Calculations on a (110)-oriented tetragonal CoFeNi$_3$ surface [I4mm] (5.2 Å slab) with LDA yield a calculated band gap of 0.00 eV. With BEEF-vdW, we obtain for the (010) surface of Al2Cu [P21/m] (5.6 Å film) a WF of 4.47 eV. With r2SCAN+D3(BJ), we obtain for monoclinic BrCl$_3$Ta [C2/m] an electron effective mass of 2.16 m0. Calculations on a zirconium dopant on a lanthanum site (Zr$_{La}$) in hexagonal Ag$_3$LaZn$_2$ [P6$_3$/mmc] (sublattice concentration 1/6) with r2SCAN+D3(BJ)+SOC yield a DOS within ~0.4 eV of E$_F$ of 0.434 states/eV per atom. With LDA, we obtain for a (10$\bar{1}$0)-oriented trigonal C$_3$HfZr$_2$ surface [P$\bar{3}$m1] (14.2 Å slab) a WF of 3.88 eV. With r2SCAN, we obtain for the neutral vanadium vacancy (Vac$_{V}$) in cubic ordered Hf$_{0.5}$Zr$_{0.5}$V$_2$ [F$\bar{4}$3m] (supercell of 24 atoms) an average displacement of first-nearest-neighbor atoms away from the defect site of -0.183 angstrom and a maximum host-atom displacement Δr$_{max}$ of 0.220 angstrom. Calculations on a (100)-oriented tetragonal LaPt$_2$Zn$_4$ surface [P4$_2$/mnm] (11.3 Å slab) with HSE06 (remark: doubtful) yield a DOS within ~0.2 eV of E$_F$ of 0.503 states/eV per atom. Calculations on P substituting for Te (site 1 of 3) in Ga4Al4Te3Se5 [P3m1] (1 in 9) with HSE06+D3(BJ) (remark: doubtful) yield a total spin magnetic moment of the cell of 0.500 Bohr magnetons and a maximum local spin moment of 0.139 Bohr magnetons. With r2SCAN, we obtain for the (001) surface of NiPt [I41/amd] (3.8 Å film) a specific surface energy of 2.22 J/m^2. Calculations on Pd [Fm-3m] with PBEsol yield a DOS within ~0.2 eV of E$_F$ of 2.200 states/eV per atom and a mean magnitude of the group velocity on the Fermi surface of 2.977 10⁵ m/s. With PBEsol, we obtain for a (11$\bar{2}$0)-oriented trigonal Ag$_3$Co$_4$Ir surface [P3m1] (5.3 Å slab) a DOS within ~0.2 eV of E$_F$ of 0.839 states/eV per atom, a spin polarization around the Fermi energy of -41.74 % and a maximum local spin moment of 1.880 Bohr magnetons. Calculations on a neutral silicon-on-rhodium antisite (Si$_{Rh}$) (next to 6 Rh, 2 Si and 4 Ti) in orthorhombic Rh$_5$SiTi$_2$ [Pbam] (supercell of 32 atoms) with LDA yield a DOS within ~0.4 eV of E$_F$ of 0.411 states/eV per atom.